DFT results

When the (110) surface of NiSbTe (P213) (8.9 Å film) is calculated with MS-PBEl, the E_vac − EF is 4.4 eV.
We ran HSE on the (101) face of Sc₅IrNi₄ (P4/mmm, tetragonal) (9.2 Å thick layer) and found that its E_vac − EF is 3.6 eV.
When the (101̄0) face of δ-Pd₂Al₃ (18.2 Å thick layer) is calculated with v2-sregTM, the E_vac − EF is 4.6 eV.
When the (112̄0) face of La₂RhSe (R3̄m, rhombohedral) (4.1 Å thick layer) is calculated with HSEsol+SOC, the E_vac − EF is 2.9 eV.
We ran r²SCAN on a (010) slab of Nb₅Ni (~13 Å slab cut parallel to {110} of the cubic parent structure, with Ti occupying the outermost Nb sites) and found that its E_vac − EF is 4.5 eV.
We ran r²SCAN on a (010) slab of VNi₂Ge (thickness: approx. 8 Å, indexing: ordered cell, substitution: Co for outermost Ni) and found that its E_vac − EF is 4.6 eV.
When the (110) face of anti-post-perovskite V₃PN (11.7 Å thick layer) is calculated with HISS, the E_vac − EF is 3.8 eV.
When a (001) slab of HfNb₆Mo₂ (thickness: approx. 9 Å, indexing: ordered cell, substitution: Ti for outermost Nb) is calculated with MS-B86bl, the E_vac − EF is 3.2 eV.